Compound & Space group & System & Theory & Remark & Strain averaged over the two transverse directions [%] \\
\hline
Zn$_3$In$_2$Se$_6$ & R3 & +0.75% uniaxial strain along [11-20] & HSE06 & - & -0.227 \\
Ta2Nb2MoP5 & P-6m2 & -1.5% uniaxial strain along [11-20] & r2SCAN & - & 0.371 \\
La4Cu4O4SSe3 & P4mm & -0.8% uniaxial strain along [110] & r2SCAN & - & 0.244 \\
Ti$_4$Mn$_3$Rh & P4/mmm & -1.5% uniaxial strain along [110] & r2SCAN & - & 0.522 \\
NaLiB2C2 & P-6m2 & +2% uniaxial strain along [0001] & r2SCAN & - & -0.002 \\
Ga$_7$N$_2$P$_5$ & I-4m2 & +2.25% uniaxial strain along [001] & r2SCAN & - & -0.662 \\
AlB$_3$As$_4$ & R3m & +2% uniaxial strain along [1-100] & HSE06 & - & -0.281 \\
1T-HfS2 & P-3m1 & +1% uniaxial strain along [0001] & HSE06+D3 & - & -0.022 \\
ScNb$_3$C$_2$P$_2$ & P3m1 & +1% uniaxial strain along [1-100] & r2SCAN & - & -0.246 \\
PbSrPBr & R3m & +1.5% uniaxial strain along [1-100] & r²SCAN+rVV10 & - & -0.473 \\
In4AlN4As & R3m & -2.4% uniaxial strain along [0001] & r2SCAN & - & 0.652 \\
CaAgTeF & P4/nmm & +0.5% uniaxial strain along [001] & HSE06 & - & -0.151 \\
EuCuSF & P4/nmm & +2% uniaxial strain along [001] & PBEsol & - & -0.620 \\
NiAgGa$_4$ & P4/mmm & -2% uniaxial strain along [001] & r2SCAN & - & 0.835 \\
Fe$_5$Co$_3$PtNi & P4mm & -1% uniaxial strain along [110] & PBEsol & - & 0.361 \\
ZnS & P63mc & +0.75% uniaxial strain along [1-100] & r2SCAN & - & -0.225 \\
NaInO2 & R-3m & -2.4% uniaxial strain along [1-100] & HSE06 & - & 0.618 \\
chalcopyrite AgInSe$_2$ & - & +0.8% uniaxial strain along [001] & HSE06 & - & -0.345 \\
Sr$_3$TiFe$_2$O$_9$ & P4/mmm & +1.6% uniaxial strain along [110] & r2SCAN & - & -0.374 \\
Zr$_2$TiS$_3$Se$_3$ & R3 & +1% uniaxial strain along [11-20] & HSE06+D3 & - & -0.177 \\
Pb$_5$SnS$_3$Te$_3$ & P3m1 & -1.2% uniaxial strain along [0001] & HSE06 & - & 0.400 \\
Co$_3$Pt & I4/mmm & -1.5% uniaxial strain along [001] & PBEsol & - & 0.578 \\
Fe2PtAl3 & P4/mmm & +1% uniaxial strain along [100] & r2SCAN & doubtful: the k-mesh, or the interpolation on it, may be too coarse & -0.484 \\
CuScSeTe & R3m & -1.5% uniaxial strain along [11-20] & r2SCAN & - & 0.604 \\
DyCu2Si2 & I4/mmm & +1% axial strain in the [001] direction & PBEsol & - & -0.306 \\
Rh5Co & P4/mmm & -1% uniaxial strain along [001] & PBEsol & - & 0.330 \\
SiSn & P-3m1 & -1% uniaxial strain along [11-20] & HSE06 & - & 0.205 \\
NbW$_3$Se$_6$Te$_2$ & P-6m2 & +1.6% uniaxial strain along [1-100] & r²SCAN+D3(BJ) & - & -0.483 \\
MgPbSnTe$_3$ & P3m1 & +3% uniaxial strain along [0001] & HSE06 & - & -0.908 \\
IrAgCu$_2$Al$_4$ & P3m1 & +1.6% uniaxial strain along [0001] & r2SCAN & - & -0.322 \\
Al$_6$Si$_5$ & R-3c & -1% uniaxial strain along [0001] & HSE06 & - & 0.232 \\
Zn$_7$HgSe$_7$Te & P3m1 & +1% uniaxial strain along [0001] & HSE06 & - & -0.258 \\